Simulation summary

[PBEsol] low-cristobalite SiO2(101) (NH2 coverage: 4.9 nm⁻²), band of the rock of CH3 bonded to C (mixed with the rock of CH2 bonded to C and N; the 4th highest in wavenumber of 4 such; 2 modes per cell) at the reacting site after the step N-H* + Hf(NEtMe)4 → N-Hf(NEtMe)3* + HNEtMe, 1.6 nm² cell (remark: such values missed their lab check in r2SCAN+rVV10; one of several forms of this termination; the product may have lower forms): intensity-weighted centroid of the harmonic frequencies = 762 cm⁻¹
[r2SCAN+rVV10] pristine Ru(0001) slab, band of the skeletal bend at B bonded to two F and Ru (the higher in wavenumber of 2 such; one mode per cell) at the reacting site before the step F* + BF2* → BF3 (earlier: BF3 dissociates at its bond to F), 1.0 nm² cell (remark: such values missed their lab check in r2SCAN+rVV10): harmonic wavenumber = 564 cm⁻¹
[PBEsol at r2SCAN's lattice] beta-gallium oxide (C2/m), N_O–H_i center, charge 0, at a 3-fold site of O, Cs symmetry, local vibrational mode: the 2nd highest of 3, a bend or wag of H across its bond to N: harmonic wavenumber = 1198 cm⁻¹
[r2SCAN+rVV10] (2×1) reconstruction of clean Si(001), band of the umbrella of CH3 bonded to Si (one mode per cell) at the reacting site after the step SiH3CH3(g) → SiH2CH3* + H* (at neighbouring atoms of two dimers in one row (bare Si and bare Ge)), 2.4 nm² cell (remark: the product may have lower forms): harmonic wavenumber = 1258 cm⁻¹, harmonic wavenumber with deuterium substituted for hydrogen = 987 cm⁻¹
[r2SCAN] diamond-cubic germanium (Fd-3m), H_i–H_i center, at the measured lattice, charge 0, Cs symmetry, local vibrational mode: the 3rd highest of 4, mainly a rattling of the whole H2 molecule (remark: the cell may be too small): harmonic wavenumber = 695 cm⁻¹, ω_harm (64-site cell, 1 k-point) = 711 cm⁻¹, harmonic LVM frequency ω after D substitution of both H atoms in the defect = 495 cm⁻¹
[r2SCAN] monoclinic hafnium oxide, Sc_Hf–Si_Hf center, charge -1, C1 symmetry, local vibrational mode: the 2nd highest of 2, mainly a stretch of O-Si (remark: its lab check passed, but had no case like this; may lie within the host's longitudinal optical band): harmonic wavenumber = 855 cm⁻¹, wavenumber ν̃ in the harmonic approximation (Si-30 replacing Si-28 on the defect's Si site) = 849 cm⁻¹, harmonic frequency ω with an O atom 1.67 Å away from the defect's Si labeled as ¹⁸O instead of ¹⁶O = 832 cm⁻¹
[HSE06 at r2SCAN's lattice] corundum (alumina), C_Al–Zr_Al center, charge +2, C3 symmetry, local vibrational mode: the 2nd highest of 2, mostly of atoms other than the defect's C (remark: its lab check passed, but had no case like this): harmonic wavenumber = 1079 cm⁻¹
[r2SCAN] beta-Si3N4 (P63/m), interstitial H, charge +1, C3 symmetry, local vibrational mode: the highest of 3, mainly a stretch of N-H (remark: rough, as the stretch pulls hard on its neighbours): harmonic wavenumber = 2438 cm⁻¹, harmonic LVM frequency ω after D-for-H substitution at the defect = 1792 cm⁻¹, ν̃_harm (¹⁴N → ¹⁵N at an N 1.08 Å from the defect H) = 2433 cm⁻¹
[PBEsol at r2SCAN's lattice] 4H-silicon carbide, Al_Si–C_i center, 4H polytype, charge 0, Cs symmetry, local vibrational mode: the 2nd highest of 2, in a phonon gap (remark: its lab check passed, but had no case like this): harmonic wavenumber = 703 cm⁻¹
[rev-vdW-DF2] AlN(10-10) with 1 ML NH2 atop surface Al and 1 ML H atop surface N (one per site), band of the bend of NH bonded to Al and Si (the higher in wavenumber of 2 such; one mode per cell) at the reacting site after the step N-H* + SiMe3(NMe2) → N-SiMe3* + HNMe2, 0.9 nm² cell (remark: the product may have lower forms): harmonic wavenumber = 1164 cm⁻¹
[rev-vdW-DF2] zinc-blende ZnS(110) with 1 ML of H2S (one per surface Zn), one-third dissociated into SH and H, band of the bend of SH bonded to Zn (mixed with the bend of SH bonded to three Zn; one mode per cell), 1.2 nm² cell: harmonic wavenumber = 556 cm⁻¹
[r2SCAN] wurtzite gallium nitride (P6_3mc), Fe_Ga–H_i center, charge 0, Cs symmetry, local vibrational mode: the 4th highest of 4, mostly of atoms other than the defect's H, in a phonon gap (remark: its lab check passed, but had no case like this): harmonic wavenumber = 497 cm⁻¹, harmonic LVM frequency ω after D-for-H substitution at the defect = 486 cm⁻¹, ν̃_harm (¹⁴N → ¹⁵N at an N 1.03 Å from the defect H) = 485 cm⁻¹